Within MS-B86bl, Sn replacing In (Sn_In) in NiCu2In (P4/mmm) (1/8 substitution) is found to have a density of states N(E) averaged over approximately EF ± 0.4 eV of 0.449 states/eV per atom. Si replacing Ge (Si_Ge) (site 1 of 2) in Ti2Ge (P31m) (1/9 substitution) was studied in r2SCAN, where its density of states N(E) averaged over approximately EF ± 0.4 eV equals 0.647 states/eV per atom.